DFT results

crystal; symmetry; functional; result
C29H32N4O4; I-4; r2SCAN+rVV10; "mean atoms-in-molecules (AIM) basin volume for C 10.0 Å3; mean atoms-in-molecules (AIM) basin volume for H 6.0 Å3; mean atoms-in-molecules (AIM) basin volume for O 14.4 Å3; mean atoms-in-molecules (AIM) basin volume for N 16.8 Å3"
Ba7 In10; R-3m; DFT (r2SCAN); "mean atoms-in-molecules (AIM) basin volume for Ba 33.7 Å3; mean atoms-in-molecules (AIM) basin volume for In 36.7 Å3"